Computed values

We ran PBEsol + Landauer transport on C interstitial at the asymmetric Σ23 (5 -14 3)/(-5 -13 6) grain boundary in bcc Mo (40.5° misorientation) (site ranked 78 of 82 by stability with a machine-learned interatomic potential (1 = most stable), 0.66 solute atoms/nm²) (remark: the same calculation in r2SCAN missed its lab check on pure metals' clean boundaries) and found that its increase in resistance-area product over the clean boundary is 0.087 fΩ m², its RA is 0.978 fΩ m², its average electron reflection coefficient, incident from the (5 -14 3) grain is 55.4 %, its average electron reflection coefficient, incident from the (-5 -13 6) grain is 54.9 % and its Landauer conductance divided by cross-sectional area is 0.5635 ×10¹⁵ S/m².

We ran ωB97M-V//r2SCAN+rVV10 on N2O on the fully Si–H terminated Si(110) surface (coverage 0.80 per nm², reacted: split into N2 (unbound) and O (on Si), 1 N-O bond opened) (remark: not checked against measurements; other products may be lower) and found that its reactive adsorption energy from the gas (negative if exothermic) is -4.66 eV.

When a free-standing (100) film of 8 cation layers cut from cubic (fluorite, Fm-3m) CeO2 (bare) is calculated with r2SCAN on r2SCAN+rVV10 geometries (remark: not checked against measurements), the specific surface energy (mean of both faces) is 1.68 J/m², the energy relative to the bulk cubic (fluorite, Fm-3m) phase is 386.3 meV per cation and the unsigned vacuum potential jump ΔV_vac between opposite faces is 0.01 eV.

We ran r2SCAN+rVV10 on one Sc atom on defect-free freestanding single-layer 1T-TiS2 (at the relaxed adatom position) and found that its net Bader charge of Sc is 1.73 e, its d_min(Sc–S) is 2.32 Å and its d_min(Sc–Ti) is 3.39 Å.

When the ilmenite phase of LaYbO3 (at zero stress) is calculated with r2SCAN+rVV10 (remark: not checked against measurements; the ilmenite-type cell's phonons weren't tested), the excess energy over the perovskite form is 418.3 meV per formula unit.

When the reaction Hf(MeCp)2Me(OMe) → Hf(MeCp)2(OMe)* + Me* (Hf(MeCp)2Me(OMe) = methoxo(methyl)bis(methylcyclopentadienyl)hafnium) at a full inhibitor layer of butanal (bound by butanal → C4H7O* + ½ H2; 4.0 per nm²), less one molecule per cell, on clean tungsten (110) surface (1.48 nm² supercell, gas pressure 10 Pa) is calculated with transition-state theory on rev-vdW-DF2//r2SCAN+rVV10 (remark: not checked against measurements; from a constrained structure, not a true saddle; the inhibitors move aside, over an unknown barrier; the product can fall back, so it assumes a further step that takes 1 s; with estimated vibrations), the log10 of the net rate per site in s⁻¹ at 150 °C, for this reaction in the absence of competing ones is -37.2, the log10 of the net rate per site in s⁻¹ at 250 °C, for this reaction in the absence of competing ones is -33.4 and the log10 of the net rate per site in s⁻¹ at 350 °C, for this reaction in the absence of competing ones is -30.8.

We ran rev-vdW-DF2//r2SCAN+rVV10 on the reaction H(g) → H(surface) on RuAl (110) surface, bare before adsorption, with 12.0 × 10¹⁴ H atoms/cm² adsorbed (1.00 nm^2 surface supercell) (remark: r2SCAN+rVV10 missed its lab check; r2SCAN+rVV10's magnetism here may be an artefact) and found that its mean ΔE_rxn from zero up to this coverage is -3.02 eV.

We ran B2GP-PLYP-D3(BJ)//ωB97X-D3(BJ) on the gas-phase dissociative electron attachment e⁻ + ZrF2Cl → ZrFCl + F⁻ (remark: not checked against measurements) and found that its thermodynamic threshold (T = 0 K) is 3.54 eV.

When diffusion of interstitial Sn in monoclinic HfO2 [#14] (path: the lowest for long-range travel within one plane, charge +4) is calculated with DFT (PBEsol) (remark: a rival form or path lies close; not checked against measurements), the lowest principal value of the migration dipole tensor, P_saddle − ⟨P_ground⟩ with the ground state averaged over its orientations (positive when it dilates the lattice) is 2.9 eV, the middle principal value of the elastic dipole difference between the transition state and the orientational average of the ground state, positive for expansion is 9.1 eV and the largest eigenvalue of ΔPij = Pij(saddle) − ⟨Pij(ground state)⟩ averaged over orientations (positive for lattice expansion) is 18.3 eV.

We ran one-shot HSE06 on r2SCAN+rVV10 orbitals and geometries on an isolated slab with 6 metal-atom layers built from bulk ferroelectric Pca21 HfO2 in the (001) orientation (polar along c, 1×2 in-plane supercell, 2 ion pairs adsorbed (OH⁻ on the positive side, H⁺ on the negative side), 1 substitutional magnesium on hafnium sites and 1 oxygen vacancy per 52 Å² supercell, dopants in the cation plane nearest the negative polar surface) (remark: not checked against measurements; sensitive to the arrangement of H; the k-mesh can miss a band edge) and found that its ionization potential E_vac − E_VBM at the positively polarized surface is 7.45 eV, its ionisation potential at the negatively polarised face is 6.48 eV, its χ (P⁺ surface) is 2.21 eV, its P− surface electron affinity is 1.24 eV and its computed E_gap (counting any surface states) is 5.24 eV.

When the reaction O-H* + HfCl4 → O-HfCl3* + HCl at a full inhibitor layer of aniline (bound by aniline + OH* → C6H6N* + H2O; 4.3 per nm²), less one molecule per cell, on non-crystalline InGaZnO4 with 6.9 surface OH groups per square nanometer (simulation cell cross-section 1.16 nm²) is calculated with HSE06-D3(BJ)//r2SCAN+rVV10 (remark: not checked against measurements; from a constrained structure, not a true saddle; one patch of a glass that a learned potential made; the slab has a lower form), the apparent activation energy relative to the separated reactants is -0.29 eV, the activation barrier relative to the adsorbed state is 1.09 eV and the inhibitor-induced shift in transition-state energy (inhibited minus uninhibited surface, each at its best site) is 1.60 eV.

We ran r2SCAN meta-GGA on Cd on the Al site in alpha-Al2O3 [#167] (q = -1) and found that its off-centre shift of cadmium relative to the lattice site is 0.30 Å.